amorphous 1:1:2 indium-gallium-zinc oxide, In atom (neighbours O at 2.11, 2.16 and 2.18 Å; H at 2.05 Å; nearest metal Zn at 2.78 Å; 1.63 Å from the defect) with the most spin in its sphere at an O vacancy holding one H (charge 0; as H on metal; the missing O was bonded to 1 In, 1 Ga and 2 Zn; nearest metals In at 1.6 Å, Zn at 2.3 Å, Zn at 2.4 Å, Ga at 2.4 Å and Ga at 3.5 Å); HSE06 on r²SCAN geometries (remark: not checked against measurements; a learned potential made the glass; this method's Ga and In couplings were 30 to 70% too small in two measured radicals; the isotropic part lacks core polarization; this form is never the stable one in HSE06); isotropic hyperfine constant A_iso of ¹¹⁵In: 4097 MHz; ¹¹⁵In hyperfine interaction along the principal axis of weakest coupling: 4016 MHz; intermediate-magnitude principal value of the ¹¹⁵In hyperfine tensor: 4027 MHz; ¹¹⁵In A-tensor principal value (largest by absolute value): 4247 MHz